Computed values

Compound & System & Method & Remark & Nuclear quadrupole coupling constant C_Q of ¹⁷O [MHz] & Quadrupolar asymmetry \\
\hline
amorphous InGaZnO4 (cooled at 270 K/ps) & O atom (bonded to 2 In and 1 Ga; 3.30 Å from the defect) at interstitial H (charge +1; as a hydroxyl; nearest metals Zn at 2.5 Å, In at 2.8 Å, In at 2.8 Å, Ga at 3.0 Å and In at 3.1 Å) & DFT-r2SCAN & such values missed their lab check; a learned potential made the glass & 4.96 & 0.43 \\